Relaxed structures from a DFT study of these cases:
- an O vacancy with added 2 H near the interface of SiO2 on the polar faces of 4H-SiC
- an O vacancy near the interface of SiO2 on the polar faces of 4H-SiC

They can include metastable forms and reference structures, such as a clean host or a free molecule. Learned potentials proposed many of the starting structures, and made any amorphous part.

A periodic cell (C91H10O62Si120, charge +3, net moment 1 μB), relaxed in HSE06:
283
Lattice="11.0972 0 0 -0.4268 11.089 0 -0.8096 0.6209 25.9901" pbc="T T T"
C 4.071 4.64 0.526
C 3.181 7.632 0.649
C 7.972 1.052 0.748
C 4.942 1.642 0.664
C 0.978 5.306 0.738
C 6.163 6.87 0.722
C 8.273 9.048 0.696
C 10.859 0.123 0.782
C 1.896 2.388 0.777
C 10.021 3.061 0.807
C 7.041 3.897 0.797
C 9.19 6.075 0.823
C 0.188 8.297 0.818
C 5.316 9.825 0.789
C 2.327 10.565 0.77
Si 3.635 2.904 1.248
Si 2.76 5.859 1.183
Si 5.746 5.137 1.311
Si 4.886 8.095 1.346
Si 7.041 10.336 1.286
Si 1.469 0.668 1.391
Si 6.605 2.183 1.363
Si 0.615 3.585 1.399
Si 8.743 4.327 1.407
Si -0.219 6.591 1.448
Si 7.86 7.334 1.354
Si 1.901 8.825 1.354
Si 9.985 9.508 1.381
Si 4.042 11.049 1.369
Si 9.64 1.372 1.513
C 2.754 5.848 3.138
C 3.625 2.903 3.177
C 5.732 5.117 3.212
C 7.88 7.328 3.243
C 4.882 8.079 3.231
C 1.908 8.811 3.245
C 7.037 10.318 3.205
C 1.473 0.672 3.274
C 9.606 1.393 3.35
C 6.599 2.156 3.252
C 0.624 3.614 3.28
C 8.74 4.362 3.281
C -0.218 6.577 3.304
C 10.001 9.527 3.268
C 4.039 11.041 3.253
Si 5.313 3.392 3.847
Si 2.345 4.131 3.825
Si 4.451 6.347 3.826
Si 6.595 8.577 3.838
Si 6.173 0.433 3.864
Si 3.188 1.183 3.859
Si 0.215 1.9 3.926
Si 8.302 2.638 3.896
Si 10.449 4.849 3.898
Si 7.442 5.602 3.857
Si 1.501 7.077 3.855
Si 9.585 7.81 3.89
Si 3.608 9.312 3.868
Si 0.62 10.031 3.881
Si 8.729 10.755 3.902
C 2.344 4.129 5.744
C 4.453 6.347 5.737
C 6.589 8.569 5.745
C 6.168 0.419 5.765
C 3.184 1.176 5.77
C 0.202 1.901 5.808
C 8.297 2.635 5.783
C 5.313 3.384 5.754
C 10.444 4.854 5.784
C 7.443 5.6 5.756
C 1.494 7.078 5.758
C 9.585 7.812 5.781
C 3.605 9.308 5.771
C 0.62 10.033 5.785
C 8.723 10.758 5.791
Si 1.481 0.671 6.399
Si 9.579 1.398 6.38
Si 6.585 2.141 6.37
Si 3.612 2.897 6.381
Si 0.641 3.633 6.377
Si 8.728 4.365 6.367
Si 5.728 5.115 6.353
Si 2.762 5.848 6.377
Si -0.215 6.584 6.367
Si 7.864 7.332 6.356
Si 4.882 8.07 6.363
Si 1.905 8.802 6.386
Si 10.01 9.535 6.394
Si 7.013 10.28 6.388
Si 4.034 11.029 6.384
C 5.722 5.115 8.248
C 7.858 7.336 8.245
C 1.475 0.674 8.307
C 9.574 1.393 8.269
C 6.577 2.129 8.268
C 3.609 2.889 8.294
C 0.641 3.632 8.269
C 8.729 4.36 8.26
C 2.755 5.846 8.288
C -0.214 6.589 8.259
C 4.88 8.066 8.273
C 1.9 8.803 8.295
C 10.007 9.541 8.296
C 7.009 10.281 8.297
C 4.028 11.024 8.298
Si 10.037 3.11 8.839
Si 6.988 3.863 8.822
Si 9.16 6.118 8.815
Si 7.869 0.92 8.898
Si 4.877 1.656 8.924
Si 1.906 2.405 8.917
Si 4.029 4.613 8.907
Si 1.05 5.351 8.902
Si 6.158 6.833 8.874
Si 3.181 7.568 8.908
Si 0.191 8.307 8.9
Si 8.293 9.047 8.888
Si 5.301 9.784 8.906
Si 2.325 10.527 8.912
Si -0.667 11.27 8.9
C 10.046 3.095 10.719
C 6.978 3.852 10.685
C 9.158 6.121 10.674
C 7.868 0.919 10.836
C 1.9 2.412 10.844
C 4.03 4.612 10.828
C 1.045 5.345 10.827
C 6.157 6.83 10.785
C 3.178 7.569 10.828
C 0.179 8.306 10.817
C 8.289 9.044 10.806
C 5.296 9.781 10.833
C 2.316 10.529 10.826
C -0.674 11.278 10.821
C 4.872 1.653 10.872
Si 8.725 4.358 11.08
Si 1.466 0.684 11.408
Si 9.577 1.429 11.416
Si 6.596 2.175 11.415
Si 0.598 3.628 11.441
Si 5.761 5.092 11.373
Si 2.755 5.844 11.447
Si -0.264 6.561 11.385
Si 7.874 7.29 11.36
Si 4.885 8.049 11.443
Si 1.887 8.799 11.417
Si 9.997 9.552 11.389
Si 7.008 10.267 11.395
Si 3.594 2.908 11.484
Si 4.013 11.003 11.451
C 8.733 4.338 12.812
C 1.463 0.683 13.309
C 5.81 5.074 13.266
C -0.291 6.533 13.298
C 7.895 7.258 13.269
C 1.864 8.8 13.307
C 9.984 9.577 13.325
C 6.998 10.25 13.343
C 6.613 2.179 13.377
C 0.55 3.633 13.428
C 2.771 5.858 13.367
C 4.898 8.037 13.402
C 4.014 10.982 13.426
C 9.559 1.455 13.496
C 3.572 2.925 13.469
Si 6.164 0.433 13.815
Si 10.177 4.803 13.845
Si 7.623 5.43 13.78
Si 9.584 7.8 13.811
Si 3.159 1.164 13.949
Si 0.212 1.895 13.949
Si 8.338 2.907 13.878
Si 4.541 6.276 13.924
Si 1.412 7.067 13.905
Si 6.633 8.46 13.927
Si 0.615 10.041 13.897
Si 8.68 10.787 13.855
Si 5.334 3.42 13.952
Si 2.241 4.203 14.048
Si 3.547 9.198 14.03
C 8.7 4.418 15.137
H 1.249 7.142 15.355
O 9.559 7.965 15.453
O 6.233 0.449 15.636
O 3.01 1.01 15.612
O 5.518 3.571 15.598
O 4.808 6.116 15.551
O 6.947 8.416 15.587
O 0.65 10.208 15.556
O 0.468 1.64 15.741
O 1.989 4.466 15.671
O 3.343 8.972 15.657
O 8.323 10.51 15.79
H 5.53 0.992 16.053
H 8.674 4.464 16.223
Si 8.413 8.784 16.179
Si 1.637 0.457 16.267
H -0.139 1.904 16.525
Si 5.204 4.875 16.525
Si 7.07 11.199 16.728
Si 2.422 5.133 17.093
O 2.514 6.743 17.071
Si 3.133 8.237 17.105
O 7.96 1.55 17.196
O 3.89 4.533 17.406
O 6.285 5.231 17.663
O 4.623 8.21 17.727
O 8.798 8.828 17.707
O 6.439 10.201 17.769
O 10.369 1.878 17.942
O 1.285 11.465 17.855
O 2.131 9.072 18.06
O 1.527 4.606 18.328
Si 8.83 2.191 18.429
O 8.692 3.779 18.535
H -0.077 2.143 18.619
Si 5.714 8.961 18.62
O 9.059 6.424 18.739
Si 4.532 2.377 18.932
O 6.855 7.918 19.05
Si 8.472 7.899 19.005
Si 1.538 10.265 18.978
O 2.98 2.615 19.346
Si 5.894 5.081 19.281
O 5.462 3.545 19.533
Si 8.722 5.059 19.55
O 5.086 1.011 19.586
O 8.382 1.392 19.731
Si 1.921 3.775 19.683
H 4.861 6.024 19.695
O 0.114 10.011 19.675
O 5.021 9.561 19.91
O 0.536 3.041 20.144
O 7.246 5.266 20.15
O 2.603 10.629 20.134
O 9.103 8.584 20.286
Si 4.186 10.828 20.457
O 9.802 4.824 20.7
O 2.469 4.712 20.881
Si -0.942 9.666 20.869
Si 8.762 1.15 21.307
Si -0.455 3.603 21.345
O 9.302 10.95 21.337
O 9.635 2.434 21.735
O 1.061 6.696 21.777
O 4.589 10.988 21.99
O -0.179 9.005 22.106
O 7.404 1.036 22.162
Si 1.708 5.278 22.212
O 0.504 4.194 22.498
Si 0.222 7.617 22.815
Si 5.672 11.626 23.026
O 9.986 6.784 23.23
O 2.579 5.541 23.527
O 5.268 1.605 23.865
O 8.855 4.456 24.117
O 1.171 7.898 24.085
O 4.104 3.706 24.235
O 6.172 10.621 24.16
O 9.773 2.041 24.333
O 5.105 5.993 24.342
O 3.955 8.188 24.288
O 6.693 8.246 24.311
O 2.389 10.111 24.34
O 8.711 10.404 24.347
O 0.011 11.257 24.35
O 2.658 1.57 24.373
Si 9.595 5.874 24.508
Si 3.709 5.183 24.643
Si 4.093 2.214 24.773
Si 5.336 7.517 24.848
Si 2.464 8.566 24.795
Si 7.313 9.691 24.824
Si 1.514 11.321 24.917
Si 9.646 11.64 24.913
Si 8.812 3.125 25.076
O -0.09 5.672 25.317
O 7.471 2.132 25.36
O 8.553 6.754 25.38
H 1.004 3.017 25.673
H 6.266 4.509 25.693
H -0.64 8.87 25.714
H 4.479 10.456 25.685

A periodic cell (C91H10O62Si120, charge +2), relaxed in HSE06:
283
Lattice="11.0972 0 0 -0.4268 11.089 0 -0.8096 0.6209 25.9901" pbc="T T T"
C 4.074 4.632 0.518
C 3.183 7.624 0.643
C 7.975 1.045 0.743
C 4.949 1.631 0.654
C 0.98 5.298 0.733
C 6.166 6.862 0.716
C 8.279 9.037 0.698
C 10.863 0.115 0.777
C 1.899 2.38 0.771
C 10.024 3.052 0.801
C 7.044 3.889 0.792
C 9.193 6.067 0.819
C 0.192 8.289 0.814
C 5.319 9.816 0.785
C 2.33 10.558 0.766
Si 3.639 2.894 1.24
Si 2.763 5.85 1.179
Si 5.749 5.128 1.306
Si 4.889 8.086 1.342
Si 7.045 10.327 1.281
Si 1.472 0.66 1.388
Si 6.609 2.175 1.36
Si 0.618 3.577 1.395
Si 8.747 4.319 1.404
Si -0.216 6.583 1.444
Si 7.864 7.325 1.353
Si 1.905 8.818 1.351
Si 9.99 9.5 1.38
Si 4.046 11.041 1.365
Si 9.644 1.364 1.509
C 2.758 5.84 3.131
C 6.602 2.149 3.246
C 3.629 2.895 3.169
C 5.736 5.11 3.205
C 7.884 7.32 3.238
C 4.886 8.072 3.225
C 1.912 8.803 3.24
C 7.042 10.311 3.199
C 4.043 11.033 3.246
C 1.477 0.665 3.269
C 9.61 1.386 3.343
C 0.627 3.606 3.273
C 8.744 4.354 3.275
C -0.214 6.569 3.298
C 10.006 9.52 3.264
Si 5.317 3.384 3.844
Si 2.349 4.123 3.822
Si 4.455 6.34 3.823
Si 6.599 8.57 3.835
Si 6.177 0.426 3.862
Si 3.192 1.176 3.856
Si 0.219 1.893 3.923
Si 8.306 2.63 3.893
Si 10.453 4.842 3.895
Si 7.445 5.594 3.854
Si 1.505 7.07 3.852
Si 9.589 7.803 3.888
Si 3.613 9.305 3.865
Si 0.625 10.024 3.88
Si 8.733 10.748 3.9
C 5.317 3.377 5.747
C 2.348 4.122 5.737
C 7.447 5.593 5.749
C 4.457 6.34 5.73
C 6.594 8.562 5.738
C 6.173 0.413 5.758
C 3.188 1.17 5.764
C 0.206 1.894 5.801
C 8.301 2.628 5.776
C 10.448 4.847 5.777
C 1.499 7.071 5.752
C 9.589 7.805 5.774
C 3.61 9.301 5.764
C 0.625 10.027 5.779
C 8.728 10.751 5.784
Si 1.486 0.665 6.399
Si 9.583 1.391 6.38
Si 6.588 2.134 6.37
Si 3.616 2.89 6.38
Si 0.645 3.626 6.376
Si 8.732 4.358 6.366
Si 5.732 5.108 6.351
Si 2.767 5.841 6.376
Si -0.211 6.577 6.366
Si 7.868 7.324 6.354
Si 4.887 8.064 6.362
Si 1.91 8.796 6.385
Si 10.015 9.529 6.392
Si 7.018 10.274 6.388
Si 4.039 11.023 6.384
C 5.726 5.108 8.241
C 7.864 7.329 8.236
C 1.48 0.668 8.3
C 9.579 1.387 8.262
C 6.582 2.123 8.26
C 3.614 2.883 8.288
C 0.646 3.625 8.263
C 8.733 4.353 8.252
C 2.76 5.839 8.281
C -0.209 6.582 8.251
C 4.885 8.061 8.264
C 1.906 8.797 8.287
C 10.013 9.535 8.286
C 7.014 10.276 8.288
C 4.033 11.019 8.29
Si 10.041 3.103 8.839
Si 6.992 3.856 8.822
Si 9.165 6.111 8.812
Si 7.874 0.915 8.9
Si 4.882 1.65 8.927
Si 1.911 2.399 8.918
Si 4.034 4.606 8.907
Si 1.055 5.344 8.901
Si 6.163 6.827 8.872
Si 3.187 7.563 8.906
Si 0.196 8.302 8.898
Si 8.299 9.041 8.885
Si 5.306 9.78 8.906
Si 2.331 10.522 8.912
Si -0.662 11.264 8.901
C 10.051 3.088 10.714
C 6.982 3.846 10.679
C 9.164 6.113 10.666
C 7.873 0.915 10.826
C 1.906 2.406 10.84
C 4.035 4.606 10.822
C 1.05 5.339 10.82
C 6.162 6.825 10.776
C 3.184 7.564 10.82
C 0.184 8.3 10.807
C 8.296 9.037 10.789
C 5.301 9.778 10.821
C 2.322 10.525 10.817
C -0.67 11.274 10.813
C 4.877 1.649 10.866
Si 8.728 4.351 11.078
Si 1.471 0.677 11.409
Si 9.577 1.421 11.426
Si 6.6 2.167 11.428
Si 0.602 3.621 11.442
Si 5.768 5.088 11.372
Si 2.762 5.839 11.444
Si -0.259 6.555 11.381
Si 7.881 7.287 11.355
Si 4.893 8.05 11.44
Si 1.893 8.797 11.413
Si 10 9.547 11.39
Si 7.016 10.262 11.398
Si 3.602 2.902 11.49
Si 4.021 10.999 11.463
C 8.738 4.331 12.806
C 1.468 0.679 13.302
C 5.814 5.074 13.258
C -0.285 6.527 13.288
C 7.902 7.253 13.258
C 1.869 8.796 13.297
C 9.989 9.572 13.312
C 7.008 10.242 13.301
C 6.616 2.174 13.367
C 0.555 3.626 13.424
C 2.778 5.854 13.358
C 4.906 8.04 13.389
C 4.021 10.98 13.409
C 9.559 1.445 13.482
C 3.58 2.921 13.469
Si 10.181 4.796 13.84
Si 7.627 5.427 13.772
Si 9.59 7.797 13.803
Si 6.177 0.42 13.898
Si 0.209 1.884 13.944
Si 8.333 2.896 13.871
Si 4.549 6.283 13.913
Si 1.419 7.065 13.895
Si 6.647 8.473 13.914
Si 0.616 10.036 13.889
Si 8.672 10.772 13.882
Si 3.173 1.154 13.957
Si 5.349 3.413 13.959
Si 2.249 4.198 14.044
Si 3.557 9.21 14.017
C 8.705 4.415 15.128
H 1.254 7.136 15.344
O 9.571 7.959 15.441
O 6.281 0.377 15.538
O 4.803 6.151 15.542
O 0.643 10.198 15.549
O 2.977 1.017 15.605
O 5.534 3.623 15.59
O 6.973 8.423 15.57
O 3.335 8.967 15.638
O 0.444 1.628 15.733
O 1.991 4.476 15.665
O 8.378 10.512 15.739
H 8.677 4.463 16.213
Si 8.438 8.814 16.16
Si 1.622 0.452 16.258
H -0.168 1.887 16.521
Si 5.205 4.91 16.516
Si 6.989 11.231 16.616
Si 2.423 5.15 17.084
O 2.508 6.76 17.069
Si 3.147 8.249 17.09
O 7.964 1.543 17.151
O 3.893 4.569 17.4
H 4.724 2.089 17.57
O 6.28 5.276 17.659
O 4.638 8.226 17.707
O 8.838 8.823 17.688
O 6.497 10.209 17.73
O 10.357 1.886 17.925
O 1.269 11.462 17.85
O 2.148 9.08 18.054
O 1.525 4.622 18.321
Si 8.803 2.171 18.388
O 8.659 3.762 18.527
H -0.094 2.163 18.601
Si 5.745 9.001 18.566
O 9.053 6.409 18.715
Si 4.538 2.378 18.99
O 6.868 7.942 19.028
Si 8.483 7.896 18.971
Si 1.553 10.27 18.97
O 2.969 2.621 19.327
Si 5.877 5.124 19.27
O 5.421 3.604 19.529
Si 8.7 5.05 19.527
O 8.369 1.381 19.708
Si 1.915 3.775 19.665
H 4.862 6.085 19.69
O 0.136 10.006 19.681
O 5.088 1.105 19.804
O 5.048 9.615 19.854
O 0.526 3.043 20.127
O 7.234 5.286 20.141
O 2.621 10.632 20.126
O 9.13 8.553 20.266
Si 4.199 10.824 20.489
O 9.775 4.809 20.686
O 2.457 4.702 20.878
Si -0.938 9.652 20.85
Si 8.748 1.13 21.275
Si -0.475 3.59 21.321
O 9.291 10.929 21.314
O 9.626 2.41 21.719
O 1.058 6.688 21.779
O 4.6 10.854 22.04
O 7.396 0.995 22.145
O -0.185 9.002 22.106
Si 1.692 5.261 22.204
O 0.479 4.185 22.484
Si 0.219 7.615 22.808
Si 5.672 11.584 23.021
O 9.984 6.78 23.229
O 2.565 5.509 23.526
O 5.256 1.583 23.829
O 8.851 4.45 24.115
O 1.171 7.893 24.08
O 4.129 3.699 24.235
O 6.189 10.636 24.199
O 9.766 2.031 24.329
O 5.098 5.992 24.331
O 3.955 8.186 24.285
O 6.691 8.245 24.304
O 2.389 10.107 24.338
O 8.725 10.385 24.348
O 0.015 11.258 24.345
O 2.659 1.569 24.37
Si 9.595 5.867 24.502
Si 3.708 5.172 24.634
Si 4.103 2.202 24.759
Si 5.335 7.514 24.842
Si 2.463 8.561 24.79
Si 7.324 9.681 24.829
Si 1.516 11.319 24.913
Si 9.649 11.632 24.908
Si 8.808 3.118 25.07
O -0.091 5.664 25.312
O 7.462 2.134 25.355
O 8.552 6.748 25.376
H 1.007 3.008 25.666
H 6.268 4.5 25.688
H -0.637 8.863 25.71
H 4.482 10.447 25.681

A periodic cell (C91H10O62Si120), relaxed in HSE06:
283
Lattice="11.0972 0 0 -0.4268 11.089 0 -0.8096 0.6209 25.9901" pbc="T T T"
C 4.05 4.637 0.518
C 3.163 7.628 0.641
C 7.96 1.048 0.741
C 4.923 1.64 0.668
C 0.963 5.304 0.734
C 6.147 6.864 0.713
C 8.262 9.034 0.703
C 10.845 0.114 0.781
C 1.881 2.383 0.775
C 10.009 3.055 0.806
C 7.027 3.892 0.788
C 9.175 6.069 0.823
C 0.175 8.291 0.817
C 5.301 9.821 0.791
C 2.312 10.562 0.774
Si 2.745 5.855 1.184
Si 3.619 2.902 1.251
Si 5.729 5.13 1.303
Si 4.871 8.089 1.343
Si 7.029 10.329 1.283
Si 1.454 0.663 1.394
Si 6.592 2.177 1.36
Si 0.602 3.582 1.399
Si 8.731 4.321 1.405
Si -0.233 6.586 1.449
Si 7.845 7.324 1.357
Si 1.888 8.82 1.357
Si 9.973 9.5 1.385
Si 4.029 11.045 1.374
Si 9.628 1.367 1.511
C 2.747 5.843 3.132
C 6.592 2.15 3.244
C 3.617 2.899 3.173
C 5.724 5.111 3.201
C 7.872 7.32 3.238
C 4.875 8.072 3.224
C 1.902 8.804 3.241
C 7.032 10.312 3.198
C 4.032 11.035 3.25
C 1.466 0.667 3.27
C 9.6 1.387 3.343
C 0.617 3.609 3.273
C 8.732 4.356 3.273
C -0.224 6.571 3.299
C 9.995 9.52 3.265
Si 5.308 3.386 3.849
Si 2.339 4.126 3.83
Si 4.446 6.341 3.828
Si 6.589 8.571 3.84
Si 6.169 0.428 3.867
Si 3.183 1.178 3.864
Si 0.209 1.895 3.928
Si 8.296 2.631 3.897
Si 10.443 4.843 3.899
Si 7.434 5.594 3.858
Si 1.495 7.071 3.858
Si 9.578 7.803 3.893
Si 3.604 9.306 3.871
Si 0.615 10.025 3.885
Si 8.724 10.749 3.905
C 5.314 3.378 5.746
C 2.345 4.123 5.737
C 7.442 5.593 5.747
C 4.454 6.341 5.729
C 1.495 7.07 5.75
C 6.59 8.563 5.737
C 6.171 0.414 5.756
C 3.185 1.17 5.763
C 0.203 1.894 5.799
C 8.297 2.628 5.774
C 10.444 4.846 5.774
C 9.585 7.804 5.772
C 3.608 9.301 5.762
C 0.622 10.026 5.776
C 8.725 10.751 5.782
Si 1.484 0.665 6.405
Si 9.58 1.391 6.386
Si 6.586 2.134 6.378
Si 3.615 2.89 6.389
Si 0.642 3.626 6.382
Si 8.728 4.358 6.373
Si 5.73 5.108 6.361
Si 2.764 5.841 6.384
Si -0.214 6.575 6.371
Si 7.865 7.324 6.362
Si 4.886 8.064 6.371
Si 1.909 8.795 6.391
Si 10.012 9.528 6.399
Si 7.016 10.274 6.397
Si 4.038 11.023 6.392
C 8.735 4.353 8.248
C 5.73 5.108 8.241
C -0.207 6.578 8.244
C 7.865 7.327 8.234
C 1.484 0.666 8.292
C 9.582 1.386 8.255
C 6.584 2.122 8.258
C 3.618 2.882 8.284
C 0.65 3.624 8.257
C 2.764 5.838 8.279
C 4.891 8.06 8.264
C 1.913 8.794 8.279
C 10.017 9.531 8.279
C 7.018 10.275 8.285
C 4.039 11.017 8.285
Si 10.045 3.101 8.846
Si 6.996 3.854 8.833
Si 9.168 6.111 8.821
Si 7.879 0.914 8.912
Si 4.887 1.647 8.939
Si 1.915 2.397 8.923
Si 4.039 4.604 8.917
Si 1.058 5.342 8.909
Si 6.168 6.827 8.888
Si 3.194 7.562 8.916
Si 0.204 8.296 8.899
Si 8.303 9.04 8.897
Si 5.312 9.779 8.92
Si 2.338 10.519 8.916
Si -0.659 11.262 8.906
C 10.059 3.087 10.703
C 6.989 3.843 10.681
C 9.171 6.114 10.667
C 7.885 0.917 10.816
C 1.914 2.404 10.825
C 4.045 4.603 10.821
C 1.06 5.336 10.815
C 6.173 6.823 10.783
C 3.201 7.562 10.819
C 0.204 8.288 10.786
C 8.308 9.034 10.784
C 5.316 9.776 10.821
C 2.337 10.519 10.803
C -0.66 11.268 10.794
C 4.886 1.644 10.865
Si 8.739 4.348 11.086
Si 1.48 0.67 11.405
Si 9.594 1.419 11.446
Si 6.613 2.159 11.443
Si 5.779 5.085 11.388
Si -0.25 6.554 11.392
Si 7.891 7.291 11.381
Si 1.906 8.793 11.417
Si 10.024 9.534 11.388
Si 7.034 10.268 11.42
Si 3.607 2.895 11.497
Si 0.61 3.615 11.451
Si 2.772 5.837 11.45
Si 4.909 8.052 11.463
Si 4.032 10.992 11.481
C 8.747 4.33 12.809
C 1.487 0.671 13.261
C 5.826 5.069 13.269
C -0.275 6.522 13.29
C 7.912 7.257 13.274
C 1.889 8.789 13.29
C 10.031 9.547 13.254
C 7.043 10.259 13.292
C 9.591 1.444 13.417
C 6.629 2.17 13.37
C 0.57 3.618 13.399
C 2.793 5.851 13.351
C 4.929 8.043 13.405
C 4.036 10.974 13.409
C 3.588 2.914 13.455
Si 10.201 4.783 13.837
Si 7.647 5.426 13.787
Si 9.607 7.805 13.837
Si 6.208 0.408 13.935
Si 8.364 2.871 13.863
Si 4.563 6.284 13.924
Si 1.43 7.063 13.888
Si 6.678 8.516 13.947
Si 0.628 10.039 13.879
Si 8.741 10.763 13.911
Si 3.171 1.142 13.96
Si 0.231 1.867 13.982
Si 5.354 3.401 13.958
Si 2.251 4.19 14.033
Si 3.567 9.205 14.034
C 8.728 4.394 15.126
H 1.269 7.135 15.334
O 9.552 7.935 15.466
O 0.68 10.217 15.523
O 8.755 10.503 15.539
O 5.83 11.45 15.539
O 2.957 1.034 15.594
O 0.424 1.659 15.642
O 5.49 3.597 15.594
O 1.987 4.482 15.646
O 4.787 6.13 15.551
O 7.009 8.551 15.575
O 3.33 8.93 15.65
Si 8.501 8.999 16.111
Si 1.525 0.551 16.212
H 8.712 4.436 16.211
Si 5.162 4.879 16.528
H 10.28 1.781 17.04
Si 6.185 0.668 17.116
Si 2.384 5.129 17.085
O 2.424 6.746 17.089
Si 3.063 8.239 17.11
H 4.833 1.108 17.426
O 7.268 1.829 17.429
O 3.853 4.561 17.413
O 6.247 5.254 17.658
O 8.767 8.953 17.678
O 4.517 8.172 17.798
O 1.212 11.509 17.814
O 9.88 1.549 17.885
O 6.113 10.35 17.861
O 2.065 9.105 18.048
O 1.465 4.581 18.3
Si 8.506 2.189 18.398
O 8.668 3.807 18.542
Si 5.592 9.028 18.629
O 8.987 6.499 18.703
Si 8.407 7.998 18.922
Si 1.474 10.332 18.926
O 6.794 8.026 19.015
Si 5.853 5.122 19.26
O 2.95 2.676 19.463
O 5.444 3.586 19.527
Si 8.67 5.116 19.495
Si 1.8 3.778 19.673
H 4.811 6.053 19.683
O 0.072 10.049 19.671
O 8.158 1.499 19.815
O 5.015 1.084 19.909
O 4.892 9.508 19.996
O 7.201 5.338 20.129
O 2.526 10.655 20.134
Si 4.407 2.561 20.175
O 0.444 3.078 20.198
O 9.037 8.637 20.251
Si 4.094 10.777 20.555
O 9.723 4.905 20.693
Si 10.077 9.729 20.817
O 2.349 4.77 20.863
Si 8.668 1.207 21.303
Si -0.568 3.658 21.329
O 9.238 11.019 21.318
H 4.271 2.782 21.619
O 9.514 2.505 21.781
O 1.018 6.766 21.793
O -0.281 9.063 22.096
O 4.502 10.85 22.121
O 7.342 1.002 22.232
Si 1.609 5.315 22.198
O 0.378 4.276 22.513
Si 0.156 7.691 22.795
Si 5.614 11.57 23.062
O 9.945 6.829 23.245
O 2.517 5.533 23.52
O 5.229 1.573 23.905
O 8.833 4.466 24.129
O 1.114 7.965 24.077
O 4.079 3.705 24.239
O 6.135 10.614 24.239
O 9.776 2.042 24.349
O 5.062 5.992 24.328
O 3.922 8.182 24.285
O 6.67 8.236 24.306
O 2.613 1.588 24.389
O 2.396 10.131 24.357
O 8.688 10.398 24.354
O -0.007 11.236 24.36
Si 9.582 5.886 24.499
Si 3.659 5.184 24.62
Si 4.06 2.214 24.781
Si 5.306 7.513 24.837
Si 2.433 8.576 24.786
Si 7.296 9.677 24.835
Si 1.493 11.324 24.924
Si 9.627 11.633 24.911
Si 8.804 3.126 25.072
O -0.104 5.677 25.312
O 7.461 2.134 25.356
O 8.54 6.759 25.384
H 0.991 3.013 25.672
H 6.25 4.502 25.684
H -0.65 8.865 25.713
H 4.463 10.454 25.689
